Computed values

According to TASK, Ga-on-Al substitutional defect near the amorphous Al2O3/amorphous InGa3Zn2O8 heterointerface (d = 0.3 Å from interface 2 into a-Al2O3, local coordination 4 × O) (remark: one site in one model; shallow levels aren't counted) has an only stable charge state within the gap of amorphous InGa3Zn2O8 of 0.00 e.
According to HSE06, C on N's site with added H near the interface of Si3N4 on the polar faces of GaN (interface 1 (Si3N4 on Ga-polar GaN(0001)), 3.9 Å into the GaN) (remark: one site in one model) has a net magnetic moment (spin only) in charge state 0 of 0.00 Bohr magnetons.